At the PET-MAD-S 1.6 (machine-learned potential) level, Ag$_{5}$F$_{4}$I (I4/m, no. 87) (ε$_{biax}$ = +1.5% in the (001) plane) shows a strain-induced change in total energy of 2.951 meV per atom and a half-trace of the in-plane stress tensor (compression negative) of 1.747 GPa.
According to mBEEF, NaGaTe2 (P-4m2, tetragonal) has a median optical excitation energy of 4.710 eV.
According to MACE-MPA-0 (machine-learned potential), BaAu$_{3}$Cu$_{2}$ intermetallic (P6/mmm, no. 191) (with the lattice vectors of BaPt$_{3}$Cu$_{2}$) has an elastic stiffness constant C$_{44}$ of 45.27 GPa, a polycrystalline Poisson's ratio ν (Hill average) of 0.350, a longitudinal sound velocity v$_{l}$ (polycrystalline) of 3.770 km s⁻¹, a v$_{t}$ (polycrystal) of 1.811 km s⁻¹ and a Debye temperature (elastic) of 229.0 K.
At the r²SCAN level, Mo$_{2}$RuNiSi$_{2}$ (molybdenum ruthenium nickel silicide) (P$\bar{4}$m2, no. 115) shows a V/N of 15 Å^3/atom.